DFT results

With LDA, we obtain for Cu2GaGeLa (I4mm, tetragonal) (cell parameters taken from LaRh2GaGe) a density of states within about 0.2 eV of the Fermi level of 0.376 states/eV per atom.

Calculations on HfW2C3 (P-3m1) (on the lattice of HfNb2C3) with WC yield a density of states within about 0.2 eV of the Fermi level of 0.484 states/eV per atom.

With OFR2, we obtain for ScTa5 (P-62m) a density of states within about 0.2 eV of the Fermi level of 1.195 states/eV per atom.

With vdW-DF3-opt2, we obtain for AgPtY (Cmcm, orthorhombic) a density of states within about 0.2 eV of the Fermi level of 0.426 states/eV per atom.